DFT results

wurtzite GaN in P63mc, Ge on Ga's site next to Li on Ga's site, charge 0, spin 1/2, about Cs symmetry, nucleus: Ga with 4 N at 1.93 to 1.96 Å, 1.94 Å from the atom with the most spin, mean of 2 alike by HSE06 (remark: the isotropic part lacks core polarization) => isotropic ⁶⁹Ga hyperfine coupling a -94.0 MHz, axial ⁶⁹Ga hyperfine coupling b (A∥ = a + 2b) 0.41 MHz